First-principles data

DFT (r2SCAN) run on Hf₈In₄N₅ in P-6m2, (0001) slab finished: adsorption energy of whole H2O in r2SCAN = -0.33 eV
DFT (r2SCAN) run on Hf₂AlN MAX phase, (0001) slab finished: adsorption energy of whole H2O in r2SCAN = -0.80 eV
DFT (r2SCAN) run on Co₅Ni₃Pt₇ in Cmmm, (100) slab finished: adsorption energy of whole H2O in r2SCAN = -0.60 eV
DFT (r2SCAN) run on Rh₆ZnAl₅ in Immm, (001) slab finished: adsorption energy of whole H2O in r2SCAN = -0.39 eV
DFT (r2SCAN) run on NiPd₄Pt₈Al in R-3m, (0001) slab finished: adsorption energy of whole H2O in r2SCAN = -0.38 eV
DFT (r2SCAN) run on Hf₉Ti₃Os₈Pd₈ in C2/m, (001) slab finished: adsorption energy of whole H2O in r2SCAN = -0.43 eV
DFT (r2SCAN) run on SrCa2Ru2O7 in Cmc21, (100) surface finished: adsorption energy of whole H2O in r2SCAN = -1.07 eV
DFT (r2SCAN) run on Ni₇Ge₃ in Cmmm, (010) slab finished: adsorption energy of whole H2O in r2SCAN = -0.50 eV
DFT (r2SCAN) run on Zn₇Ga₂ in P-31m, (2-1-11) slab finished: adsorption energy of whole H2O in r2SCAN = -0.21 eV
DFT (r2SCAN) run on TaNbBC in Cmcm, (010) slab finished: adsorption energy of whole H2O in r2SCAN = -0.63 eV
DFT (r2SCAN) run on CrB-type scandium monosilicide in Cmcm, (010) slab finished: adsorption energy of whole H2O in r2SCAN = -0.81 eV
DFT (r2SCAN) run on Zr₃Pb₂C₂ in P-3m1, (0001) slab finished: adsorption energy of whole H2O in r2SCAN = -0.10 eV
DFT (r2SCAN) run on Co3Ru in P-6m2, (0001) surface finished: adsorption energy of whole H2O in r2SCAN = -0.37 eV
DFT (r2SCAN) run on Ti2AgC in R-3m, (0001) surface finished: adsorption energy of whole H2O in r2SCAN = -0.28 eV
DFT (r2SCAN) run on Ti₁₃Sn₈N₇ in R-3m, (0001) slab finished: adsorption energy of whole H2O in r2SCAN = -0.10 eV
DFT (r2SCAN) run on TaW2Pd in P4/nmm, (001) surface finished: adsorption energy of whole H2O in r2SCAN = -0.48 eV
DFT (r2SCAN) run on Fe₂Co₄PdPt₈Al in P4/mmm, (114) slab finished: adsorption energy of whole H2O in r2SCAN = -0.65 eV
DFT (r2SCAN) run on Zr₅N₆ in R-3m, (0001) slab finished: adsorption energy of whole H2O in r2SCAN = -0.40 eV
DFT (r2SCAN) run on LiPt₄Cu₇ in P2/m, (21-2) slab finished: adsorption energy of whole H2O in r2SCAN = -0.64 eV
DFT (r2SCAN) run on V₃Ru₂Au₂ in I4/mmm, (001) slab finished: adsorption energy of whole H2O in r2SCAN = -0.22 eV
DFT (r2SCAN) run on CdSn₂As₂ in R-3m, (01-15) slab finished: adsorption energy of whole H2O in r2SCAN = -0.38 eV
DFT (r2SCAN) run on PtGaSe in P2₁3, (100) slab finished: adsorption energy of whole H2O in r2SCAN = -0.53 eV
DFT (r2SCAN) run on CaNi5Pt42 in P-6m2, (0001) surface finished: adsorption energy of whole H2O in r2SCAN = -0.87 eV
DFT (r2SCAN) run on Fe₇Ni₁₆B₆ in F-43m, (111) slab finished: adsorption energy of whole H2O in r2SCAN = -0.75 eV
DFT (r2SCAN) run on 211 MAX phase Ta₂AlC, (0001) slab finished: adsorption energy of whole H2O in r2SCAN = -0.86 eV
DFT (r2SCAN) run on VNi₂₀Sn₂B₆ in Fm-3m, (111) slab finished: adsorption energy of whole H2O in r2SCAN = -0.64 eV
DFT (r2SCAN) run on TaWGaB2 in Pmmn, (001) surface finished: adsorption energy of whole H2O in r2SCAN = -0.48 eV
DFT (r2SCAN) run on RhGe in Pnma, (011) surface finished: adsorption energy of whole H2O in r2SCAN = -0.37 eV
DFT (r2SCAN) run on Ni2P in Fm-3m, (110) surface finished: adsorption energy of whole H2O in r2SCAN = -0.39 eV
DFT (r2SCAN) run on Ge34Sb5 in P-1, (001) surface finished: adsorption energy of whole H2O in r2SCAN = -0.56 eV
DFT (r2SCAN) run on FeNi₇N in Pmma, (001) slab finished: adsorption energy of whole H2O in r2SCAN = -0.18 eV
DFT (r2SCAN) run on dinickel germanide in P2₁/m, (001) slab finished: adsorption energy of whole H2O in r2SCAN = -0.49 eV